{"formula": "w-AlN", "case": "calcium–lithium complex (Ca_Al–Li_Al), charge -2, spin 1/2, about Cs symmetry, nucleus: Ca with 5 N at 2.16 to 2.78 Å, part of the defect, 2.16 Å from the atom with the most spin", "xc": "r2SCAN on HSE06 geometries", "quadrupole coupling eQVzz/h of ⁴³Ca [MHz]": 1.88, "net spin on the atom (in its Voronoi cell) [electrons]": 0.042}
{"formula": "slab of Si(110) whose top-layer atoms are each capped with one H", "case": "etch step (*Si)Si(OH)3 + H2O(g) → *SiH + Si(OH)4(g) (H2O breaking the last Si-Si back bond; once the site has reacted with 2 H2O), A_cell = 1.25 nm²", "xc": "r2SCAN+rVV10", "remark": "not checked against measurements", "adsorption energy before reaction (negative if bound) [eV]": -0.51}
{"formula": "restructured fluorinated hexagonal La2O3(0001) bearing F, with 5.0 O per nm² each replaced by 2 F", "case": "reaction O(surface) + 2 HF(g) → 2 F(surface) + H2O(g), 1.20 nm² slab cell", "xc": "HSE06//r2SCAN+rVV10", "remark": "not checked against measurements", "mean reaction energy (from zero up to this coverage) [eV]": -2.21, "mean reaction energy (from 3.3 per nm² up to this coverage) [eV]": -2.38}
{"formula": "α-cristobalite SiO2(101) slab bearing 4.9 single silanols (≡Si-OH) per square nanometer of surface", "case": "gain peak (mostly the antisymmetric C-H stretch of CH2 bonded to two C) in the infrared difference spectrum (after less before, reacting groups only, field normal to the surface, 20 cm-1 line width) of the step Ru(chd)(CO)3 → Ru(chd)(CO)2* + CO (chd = 1,3-cyclohexadiene), 1.6 nm² per periodic cell", "xc": "r2SCAN+rVV10", "remark": "such values missed their lab check in r2SCAN+rVV10; the product may have lower forms", "harmonic wavenumber [cm-1]": 3063}